DFT results

Calculations on a C dangling bond with three Si neighbors and an added Cl atom near the polar 4H-SiC/SiO2 interface (1.0 Å into the 4H-SiC from interface 2, the C face, (000-1), of 4H-SiC against SiO2) with HSE06 (remark: one site in one model; shallow levels aren't counted; a lower structure may be missing) yield a thermodynamically stable charge state over the entire 4H-SiC band gap of 0.00 e. Calculations on wurtzite AlN with B on 16.7% of the cation sites and Gd on 16.7% of the cation sites (stress-free, one quasi-random Al32B8Gd8N48 cell) with HSE06 (remark: the same calculation in r2SCAN+rVV10 missed its lab check) yield a kt^2 of 7.8 %. With rev-vdW-DF2, we obtain for *CH3CH2CH2C → *CH3CH2CHC + *H on the Co/Si-terminated CoSi(100) facet (remark: this method missed its lab check) an energy barrier for the surface reaction from the adsorbed initial state of 0.73 eV. With r²SCAN+rVV10, we obtain for a surface Y atom (bonded to 5 O, and to S of the adsorbate; 1.5 Å below the adsorbate-free surface's top heavy atom; one of 3 alike) beside the adsorbed product of the step OH* + EtSH → SEt* + H2O on hydroxylated bixbyite Y2O3(111), with 3.1 bridging OH per nm² (coverage 0.52 per nm²) (remark: the product may have lower forms) a minimum Y–O bond length of 2.25 Å, a longest Y–O bond length of 2.28 Å and a distance from surface Y to the bonded S atom of the adsorbate of 3.02 Å. With ωB97M-V//ωB97X-D3(BJ), we obtain for the gas-phase dissociative ionization e⁻ + MoCp2Br2 → MoCpBr2⁺ + Cp + 2 e⁻ (remark: not checked against measurements) a thermochemical threshold Eth(0 K) of 10.01 eV. With LAK + Landauer transport, we obtain for carbon impurity at the Σ5 (210)[001] symmetric tilt boundary in fcc copper (interstitial, 1.17 solute atoms per nm²) (remark: the same calculation in r2SCAN missed its lab check on pure metals' clean boundaries) a solute-induced increase in specific grain boundary resistance of 0.084 fΩ m², a specific resistance of 0.230 fΩ m², a mean probability of electron backscattering at the interface of 21.0 % and a Landauer conductance per unit cross-sectional area of 0.9121 ×10¹⁵ S/m². Calculations on an O atom (bonded to 2 In and 2 Ga at 1.87 to 2.38 Å) in amorphous InGaZnO4 (defect-free, quenched sample 8) with r²SCAN with semicore states (remark: such values missed their lab check; a learned potential made the glass; the sign means little, as η is near 1) yield a C_Q(¹⁷O) of 1.77 MHz. With rev-vdW-DF2//r²SCAN+rVV10, we obtain for Co(acac)2 on hydroxylated α-Al2O3(0001) (15.3 bridging OH/nm²) (coverage 0.73 per nm², intact) (remark: not checked against measurements) an E_ads (negative for stable adsorption) of -1.50 eV. With LC-ωPBE-D3(BJ)/SMD//B3LYP-D4, we obtain for the aqueous cleavage of the P-O bond of PO(OH)2-OPO(OH)2 (a cluster model of phosphosilicate glass) by water (helped by H3PO4) (3 further explicit waters, etchant at 1 mol/L, direct path with no adduct) (remark: this method missed its lab check) a G_rel of the reactant complex (RC) at 25 °C, with the infinitely separated reactants set to zero of -45.2 kJ mol⁻¹, a transition-state free energy relative to infinitely separated reactants at 25 °C (new P–O bond forms as old P–O bond breaks, with 2 H transfers) of 82.1 kJ mol⁻¹ and a product-complex free energy at 25 °C, referenced to the free reactants of -68.8 kJ mol⁻¹. Calculations on Zn(i)–Ag(Zn) in wurtzite OZn in #186 (charge +1, atom: Zn with 4 O at 1.88 to 2.07 Å, 1 Ag at 2.40 Å and 3 Zn at 2.61 to 2.70 Å, part of the defect) with HSE06 ΔSCF on r²SCAN geometries (remark: such values missed their lab check, which had only other elements) yield a Zn 2p core-electron binding energy shift (ΔCEBE) relative to the pristine lattice of 1.20 eV. Calculations on the reaction TiCl4 → TiCl3* + Cl* at a full inhibitor layer of butanethiol (bound by BuSH → C4H9S* + ½ H2; 5.7 per nm²), less one molecule per cell, on pristine Ru(0001) (1.57 nm² cell) with optB88-vdW//r²SCAN+rVV10 (remark: not checked against measurements; the inhibitors move aside, over an unknown barrier; the top may be a constrained point on the way into the layer) yield a TS energy relative to separated reactants of -0.24 eV and a transition-state energy difference between the inhibited and uninhibited surfaces (inhibited − uninhibited, each at its best site) of 2.43 eV. With r²SCAN-D4/SMD//B3LYP-D4 with 12 explicit outer waters, we obtain for the reaction of [Cu(H2O)6]²⁺ with C6H4N3⁻ in water to give [Cu(C6H4N3)(H2O)4]⁺ and 2 H2O (ligand, in any protonation state: benzotriazole) (remark: the same calculation in ωB97M-V/SMD missed its lab check; the method's mean absolute error on like measurements is 1.9 log units) a log10 of the stability constant at 25 °C of 7.6. With CCSD(T)//ωB97X-D3(BJ), we obtain for the gas-phase dissociative ionization e⁻ + AlCp → Al + Cp⁺ + 2 e⁻ (remark: not checked against measurements) a thermochemical threshold Eth(0 K) of 12.40 eV. With r2SCAN, we obtain for Sb(N) in wurtzite AlN in #186 (in its lowest form at each charge) (remark: not checked against measurements) a (2+/+) charge transition level above the VBM of 0.93 eV, a dε(+2/+1)/dP, referenced to the VBM of 6 meV/GPa and a linear pressure coefficient of E_CBM − ε(+2/+1) of 36 meV/GPa. With PBEsol, we obtain for SrTiO3 perovskite ((001) film clamped to the lattice of SrIrO3, space group Ima2, pseudocubic axes a ≤ b) (remark: the same calculation in r2SCAN+rVV10 missed its lab check; the cell is polar, so this may be a frozen ferroelectric's response; r2SCAN+rVV10 missed a lab check of how strain shifts anatase's soft mode; omits the quantum motion that keeps real SrTiO3 non-polar) a polar soft-mode frequency ωSM along a of 31 cm-1, a soft-mode wavenumber along b of 31 cm-1, a soft-mode frequency ωs in the c direction of 46 cm-1, a fractional soft-mode contribution to ε_ion along a of 0.44, a soft-mode dielectric strength normalised to the sum over all polar phonons (E ∥ b) of 0.44 and a ratio of the soft-mode dielectric strength to the ionic permittivity along c of 0.32. Calculations on an In atom (bonded to 6 O at 2.08 to 2.21 Å) in amorphous In-Ga-Zn oxide (In:Ga:Zn = 2:2:1) (defect-free, quenched sample 1) with r2SCAN (remark: such values missed their lab check, which had only other elements; a learned potential made the glass) yield a ¹¹⁵In quadrupole coupling C_Q (eQV_zz/h) of 66 MHz and an EFG asymmetry parameter η of 0.78. With transition-state theory on rev-vdW-DF2//r²SCAN+rVV10, we obtain for the reaction O-H* + Ru(tmm)(CO)3 → O-Ru(CO)3(tmm·H)* (Ru(tmm)(CO)3 = tricarbonyl(trimethylenemethane)ruthenium) at a full inhibitor layer of (dimethylamino)trimethylsilane (bound by SiMe3(NMe2) + H* → SiC3H9* + C2H7N; 2.8 per nm²), less one molecule per cell, on amorphous SiO2 with 4.1 OH per nm² (1.45 nm² cell, gas at 10 Pa) (remark: not checked against measurements; one patch of a glass that a learned potential made; the product can fall back, so it assumes a further step that takes 1 s; the slab has a lower form; with estimated vibrations) a log10 of the net rate per site in s⁻¹ at 150 °C, ignoring competing reactions of -15.9, a log10 of the net rate per site in s⁻¹ at 250 °C, ignoring competing reactions of -15.6 and a log10 of the net rate per site in s⁻¹ at 350 °C, ignoring competing reactions of -15.4. Calculations on wurtzite Al0.75Sc0.25N with B on 8.33% of the cation sites ((0001) film at +1% biaxial strain, one quasi-random Al32Sc12B4N48 cell) with r²SCAN+rVV10 yield a cell volume per cation of 22.27 Å^3, a c/a ratio of 1.515, an average internal parameter u of 0.3899 and a σ∥ (mean in-plane stress, tensile positive) of 3.1 GPa. With r2SCAN, we obtain for lead interstitial in amorphous InGaZnO4 (charge +2, mean over cells) (remark: a learned potential made the glass) a Bader atomic charge of Pb at the migration starting point of 1.43 e, a total magnetization at the starting point of the migration path of 0 μB, a closest-atom distance from Pb at the starting site for migration of 2.24 Å and an E_strain of the glass (initial state of migration) of 2.80 eV. Calculations on wurtzite-structure GaN ((0001) film at 0% biaxial strain, single domain) with r²SCAN+rVV10 (remark: not checked against measurements) yield an elastic tensor component C11 of 365 GPa, an elastic tensor component C12 of 137 GPa, an elastic tensor component C13 of 98 GPa, an elastic tensor component C33 of 404 GPa and an elastic tensor component C44 of 97 GPa. With transition-state theory on r²SCAN+rVV10 with RPBE's prefactor, we obtain for a single Cu adatom on Co(10-10) (remark: this method missed its lab check on barriers) a site-to-site jump frequency per path along the second-easiest direction at 25 °C of 0.077 s⁻¹, a site-to-site jump frequency per path along the second-easiest direction at 100 °C of 37 s⁻¹, a site-to-site jump frequency per path along the second-easiest direction at 250 °C of 43000 s⁻¹ and a site-to-site jump frequency per path along the second-easiest direction at 400 °C of 2.2e+06 s⁻¹. With r²SCAN+rVV10, we obtain for HfO2 (monoclinic, P21/c) (clamped to the polar phase's (011) plane at +3% biaxial strain, in its own lowest orientation) a mean BEC of Hf of 5.16 e and a mean BEC of O of -2.58 e. With rev-vdW-DF2//r²SCAN+rVV10, we obtain for the reaction O-H* + MoO2Cl2 → O-MoO2Cl* + HCl at a full inhibitor layer of 3-hexyne (bound by hexyne + H* → C6H11*; 2.7 per nm²), less one molecule per cell, on amorphous MoO3 with 4.1 OH/nm² (model of the native oxide on Mo) (1.46 nm² cell) (remark: not checked against measurements; from a constrained structure, not a true saddle; one patch of a glass that a learned potential made; the products lie above the transition state) a TS energy relative to separated reactants of 0.16 eV and a transition-state energy difference between the inhibited and uninhibited surfaces (inhibited − uninhibited, each at its best site) of -0.01 eV. Calculations on the gas-phase dissociative electron attachment e⁻ + SiH2FBr → SiH2F⁻ + Br with r²SCAN-D4//ωB97X-D3(BJ) (remark: not checked against measurements) yield a thermochemical threshold Eth(0 K) of 2.76 eV.